Computed values

Q: What does transition-state theory on ωB97M-V//r2SCAN+rVV10 give for the reaction O-H* + HfCp(OMe)3 → O-Hf(OMe)3* + CpH (HfCp(OMe)3 = (cyclopentadienyl)trimethoxohafnium) at a full inhibitor layer of aniline (bound by aniline + OH* → C6H6N* + H2O; 4.2 per nm²) on amorphous HfO<sub>2</sub> with 6.7 OH/nm² (1.19 nm² supercell, gas pressure 10 Pa) (remark: not checked against measurements; from a constrained structure, not a true saddle; one patch of a glass that a learned potential made; with estimated vibrations)?
A: The log10 of the rate constant of the reaction from the adsorbed state in s⁻¹ (250 °C) is -28.8.